First-principles data

## TiW3Te6S2, 2D sheet
revPBE results
remark: doubtful: it includes the strain energy of another functional's geometry
alloy formation energy referenced to the corresponding W2Te3S and Ti2Te3S sheets: 21.72 meV atom⁻¹